Crystal & Space group & System & Functional & Remark & Result \\
\hline
Pb2Cd6Se7S & No. 8 & - & MS0 & - & hole effective mass (harmonic mean over directions) 0.443 m₀ \\
ordered Ba0.5Sr0.5O2 & No. 12 & - & TASK & doubtful & hole effective mass (harmonic mean over directions) 2.708 m₀ \\
CsTlCu2Br4 (cesium thallium copper bromide) & No. 23 & - & DFT (LDA) & - & hole effective mass (harmonic mean over directions) 2.412 m₀ \\
SeO2 & No. 9 & - & LAK & - & hole effective mass (harmonic mean over directions) 2.688 m₀ \\
Mg4HgS2Te3 & No. 8 & on the lattice of Cd4HgS2Te3 & DFT-r2SCAN & - & hole effective mass (harmonic mean over directions) 0.646 m₀ \\
BaHf4O9 (barium hafnium oxide) & No. 59 & - & DFT-r2SCAN & doubtful & hole effective mass (harmonic mean over directions) 9.156 m₀ \\
ZrSnPtS6 (zirconium tin platinum sulfide) & No. 156 & +1% biaxial strain in the (0001) plane, other dimensions held & MVS & - & hole effective mass (harmonic mean over directions) 1.982 m₀ \\
TiGe2SiO8 & No. 65 & - & AM05 & - & hole effective mass (harmonic mean over directions) 1.550 m₀ \\
Zn8S6TeSe & Pm & - & DFT-r2SCAN & - & hole effective mass (harmonic mean over directions) 0.455 m₀; median photon energy hν for optical transitions 6.371 eV \\
BeNa2GeS4 & I-4 & on the lattice of BeAg2GeS4 & DFT-PBEsol & - & hole effective mass (harmonic mean over directions) 1.796 m₀; median photon energy hν for optical transitions 6.509 eV \\
ordered Cd0.8Zn0.2S & No. 119 & - & WC & - & hole effective mass (harmonic mean over directions) 0.310 m₀ \\
Ba2AsTaO6 & No. 225 & - & WC & - & hole effective mass (harmonic mean over directions) 0.333 m₀ \\
MgZnPbTiO6 & No. 146 & on the lattice of MgZnPbMnO6 & DFT (LDA) & - & hole effective mass (harmonic mean over directions) 2.010 m₀ \\
MgLa2TiO6 (magnesium lanthanum titanium oxide) & No. 148 & - & vdW-DF-cx & - & hole effective mass (harmonic mean over directions) 1.099 m₀ \\
ZnCd3SeTe3 & No. 160 & - & BLYP & doubtful: the gap is so narrow that the bands may be inverted & hole effective mass (harmonic mean over directions) 0.113 m₀ \\
YAgSe2 & P-421m & - & MS-B86bl & - & hole effective mass (harmonic mean over directions) 0.500 m₀ \\